DFT results

## vanadium tin platinum selenide VSn₂PtSe₈ (P2/m), Bi dopant on a Se site (Bi_{Se}) (next to 1 Pt and 2 Sn), 1 in 16
rVV10 results
energy of substitution: 0.62 eV